According to r2SCAN-D4/SMD//B3LYP-D4, the Hf-O bond-breaking step in wet etching of HfO2 (modeled by the Hf(OH)3-OHf(OH)3 cluster) by liquid water (no further explicit waters, etchant at 1 mol/L, hydrolysis) (remark: this method missed its lab check; the change with temperature is unreliable; the metal has fewer neighbors than in many solids, so may react far more easily than its film; the metal may hold too few waters; ωB97M-V's barriers on metals are below measured ones; forms with a further bridge, which can be much lower, were left out) has a log10(k_Eyring/s⁻¹) per bond at 80 °C in pure water of 5.4 and a log10(k_Eyring/s⁻¹) per bond at 160 °C in pure water of 6.8.
At the PBE0-D3(BJ)/SMD//B3LYP-D4 level, the aqueous cleavage of the Si-N bond of Si(CH2SiH3)(OH)2-NHSiH3 (a cluster model of SiCN) by H2PO4⁻ (3 further explicit waters, etchant at 1 mol/L, associative path) (remark: this method missed its lab check; the change with temperature is unreliable; ωB97M-V's Si-N barriers are far below those from measured etch rates) shows a log10 of the reaction rate per bond in 1/s from the Eyring equation at 80 °C with 1 M etchant of 2.5 and a log10 of the reaction rate per bond in 1/s from the Eyring equation at 160 °C with 1 M etchant of 2.5.
At the PBE0-D3(BJ)/SMD//B3LYP-D4 level, Ge-Ge bond cleavage by F⁻ in the germanium cluster model Ge(OH)F2-GeH3 in water (3 additional explicit water molecules, 1 M etchant, associative mechanism) (remark: this method missed its lab check; the change with temperature is unreliable; B3LYP-D4 and ωB97M-V disagree, so the saddle may be misplaced; ωB97M-V's barriers for Ge and SiGe are far above those from measured etch rates) shows a log10 of the reaction rate per bond in 1/s from the Eyring equation at 80 °C with 1 M etchant of -10.1.
According to PBE0-D3(BJ)/SMD//B3LYP-D4, the splitting of SiF3-OSiH3 (SiO2 model cluster) at the Si–O bond by H2O2 (its O–O bond remaining unbroken) under aqueous conditions (3 additional explicit water molecules, 1 M etchant, associative mechanism) (remark: this method missed its lab check; the change with temperature is unreliable) has a log10 of the reaction rate per bond in 1/s from the Eyring equation at 80 °C with 1 M etchant of 1.7.